DFT results

compound & space group & case & theory & remark & result \\
\hline
isolated neutral Ge–Rb diatomic system & - & lowest electronic state found, relative to the separated-atom limit & scalar-relativistic PBE0 & not checked against measurements & potential energy of interaction with the atoms 1.3 Å apart 45.13 eV; potential energy of interaction with the atoms 1.4 Å apart 30.90 eV; potential energy of interaction with the atoms 1.5 Å apart 21.26 eV; potential energy of interaction with the atoms 1.6 Å apart 14.71 eV; potential energy of interaction with the atoms 1.8 Å apart 7.110 eV; potential energy of interaction with the atoms 2 Å apart 3.387 eV \\
the reaction Co(CO)(NO)* → Co(NO)* + CO* on Co(0001) & - & - & r²SCAN+rVV10//rev-vdW-DF2 & this method puts whole depositions too far uphill; a ligand is bound by another atom than usual & reaction energy E_rxn, non-interacting separate adsorbates 0.19 eV \\
cubic strontium titanium trioxide & Pm-3m, cubic & magnesium interstitial defect & r2SCAN & - & Bader charge on Mg for defect charge state q = +2 1.71 e \\
perovskite LaScO3 & - & (001) film at +1% biaxial strain, space group P21/m, pseudocubic axes a ≤ b & PBEsol on r²SCAN+rVV10 geometries & not checked against measurements & site-averaged aa component of the O Born effective charge tensor -2.78 e; average Born effective charge of O along the b axis -2.66 e; mean Born effective charge Z*cc of O -2.80 e \\
the reaction SiCl3CH2CHCH2* → SiCl2CH2CHCH2* + Cl* on Si-terminated MnP-type RhSi(011) (axes b < a < c) & - & - & rev-vdW-DF2 & this method missed its lab check & forward activation barrier from the adsorbed reactant 0.94 eV; apparent activation energy relative to the gas-phase reactant -0.15 eV \\
cyclo[CCHCCHCH] adsorbed on N-terminated ε-TaN(10-11) & - & - & optB88-vdW//rev-vdW-DF2 & the same calculation in rev-vdW-DF2 missed its lab check & formation energy referenced to gas-phase CH4 and H2 5.00 eV \\
an extra Ir atom in amorphous Ta2N & - & relaxed from the largest voids, mean over sites & r2SCAN & a learned potential made the glass & electrons lost by Ir at its resting site (Bader analysis) -1.78 e; volume of the Bader basin of Ir at its resting site 22.3 Å³; magnetic moment of Ir at rest 0.0 Bohr magnetons; nearest-neighbor distance of Ir in the relaxed structure 2.36 Å \\
O vacancy near the amorphous Al2O3/amorphous In3GaZn2O8 interface & - & 1.4 Å into the amorphous Al2O3 from interface 2, total charge 0, reaction: the O vacancy + H2 → 2 H on its cations & r²SCAN+rVV10 + transition-state theory with a kT/h prefactor & one path at one site in one model; not checked against measurements & log10 of the ZPE-corrected reverse rate constant in s⁻¹ at 125 °C -14.7; log10 of the ZPE-corrected reverse rate constant in s⁻¹ at 400 °C -3.2 \\
amorphous Ga-Zn-O with Ga:Zn = 2:1 & - & Ga atom (neighbours O at 1.79, 1.83, 1.84 and 1.91 Å; nearest metal Ga at 2.68 Å; 4.39 Å from the defect) at an O vacancy (charge +1; the missing O was bonded to 3 Ga; nearest metals Ga at 1.7 Å, Ga at 2.4 Å, Zn at 3.3 Å, Zn at 3.4 Å and Ga at 3.5 Å) & r2SCAN & not checked against measurements; a learned potential made the glass; this method's Ga and In couplings were 30 to 70% too small in two measured radicals; the isotropic part lacks core polarization; this form is never the stable one in HSE06 & isotropic hyperfine parameter for ⁶⁹Ga 78.5 MHz; ⁶⁹Ga principal hyperfine coupling (smallest in magnitude) 75.7 MHz; intermediate-magnitude principal value of the ⁶⁹Ga hyperfine tensor 75.8 MHz; principal value of A(⁶⁹Ga) with the largest magnitude 84.0 MHz \\
bare wz-ZnO(10-10) & - & reaction ZnCl2(PEt3)* + PEt3(g) → ZnCl2(PEt3)2* at a top Zn atom (originally bonded to 3 O), A = 1.34 nm² per surface cell & r²SCAN+rVV10 & not checked against measurements; a state may be metastable & reaction energy of the ligand uptake step -1.35 eV \\
B-doped layered hexagonal Al0.67Sc0.33N (8.33% of cation sites, layers held flat) & - & in-plane cell vectors of the wurtzite phase's (0001) plane scaled by +1% biaxial strain, one special quasi-random Al28Sc16B4N48 cell & r²SCAN+rVV10 & - & average Bader charge per Al atom 2.51 e; average Bader charge per Sc atom 1.87 e; average Bader charge per B atom 2.25 e; average Bader charge per N atom -2.27 e \\
In-Ga-Zn oxide (amorphous, 1:2:1 metal atomic ratio) & - & Ga atom (bonded to 5 O at 1.82 to 1.99 Å), pristine, quenched model 1 & HSE06 on r²SCAN geometries & such values missed their lab check; a learned potential made the glass & nuclear quadrupole coupling constant C_Q of ⁷¹Ga -16.1 MHz \\
porous methylated silica glass (SiCOH) containing two CH3 groups per three Si (modeled by Si27C18O45H54) & - & reaction Si-O + NH3 → Si-NH2 + H-O of one molecule with one Si-O bond, for one 1.64 Å Si–O bond selected for low transition-state energy, attacked Si coordinated by 3 O and 1 C, leaving O by 2 Si, Si–O–Si angle 128° & transition-state theory on r²SCAN+rVV10 & not checked against measurements; the glass is a bond-switching model; no tunnelling or back reaction & pre-exponential factor including the ZPE term at 900 °C (log10 of the value in s⁻¹) 11.2 \\
Nb4N3 & I4/mmm & Cu on N's site, the lowest of the inequivalent sites & r2SCAN & not checked against measurements & defect formation energy of dissolved Cu, chemical potentials set by bulk Cu and N2 5.79 eV \\
electron-induced loss of a singly charged fluorine cation from gas-phase MoOF4 leaving neutral MoOF3 and 2 free electrons & - & - & CCSD(T)//ωB97X-D3(BJ) & not checked against measurements; some of this molecule's thresholds have a large triples correction & thermodynamic threshold energy at 0 K 21.73 eV \\
clean Ru(0001) & - & reaction [C4H9S]* + TiCl4 → Cl* + [C4H9S]TiCl3 at a full inhibitor layer of butanethiol (bound by BuSH → C4H9S* + ½ H2; 5.7 per nm²), slab cell with a surface area of 1.57 nm² & r²SCAN+rVV10 & not checked against measurements; the separated products may be too high & overall energy change of reaction from isolated reactants to isolated products 1.69 eV \\